DFT results

Calculations on tetragonal Lu4CoB13 [P4/mnc] with r2SCAN yield a states at the Fermi level per eV per atom of its element (Lu 5d) of 0.29, a states at the Fermi level per eV per atom of its element (Lu 4f) of 0.010, a states at the Fermi level per eV per atom of its element (Co 3d) of 0.99 and a states at the Fermi level per eV per atom of its element (B 2p) of 0.13. Calculations on triclinic BaCo2SbF8 [P-1] with r2SCAN+U yield a states at the Fermi level per eV per atom of its element (Ba 5d) of 0.034, a states at the Fermi level per eV per atom of its element (Co 3d) of 3.72, a states at the Fermi level per eV per atom of its element (Sb 5s) of 0.004, a states at the Fermi level per eV per atom of its element (Sb 5p) of 0.30 and a states at the Fermi level per eV per atom of its element (F 2p) of 0.028. With r2SCAN, we obtain for tetragonal ScMnPd14 [P4/mmm] a states at the Fermi level per eV per atom of its element (Sc 3d) of 0.16, a states at the Fermi level per eV per atom of its element (Mn 3d) of 0.13 and a states at the Fermi level per eV per atom of its element (Pd 4d) of 1.03. Calculations on triclinic CoNb2S6 [P-1] with r2SCAN+rVV10 yield a states at the Fermi level per eV per atom of its element (Co 3d) of 0.16, a states at the Fermi level per eV per atom of its element (Nb 4d) of 0.26 and a states at the Fermi level per eV per atom of its element (S 3p) of 0.061.